DFT results

At the DFT-HSE06 level, the (100) surface of Hf3SiO8 [P-43m] (ending in 2 O over 2 Hf, from the bulk band edges) shows an IP of 8.82 eV.
According to DFT-HSE06, the (0001) facet of Al2S3 [R-3c] (Al termination above 3 S, from the bulk band edges) has an EA of 4.35 eV.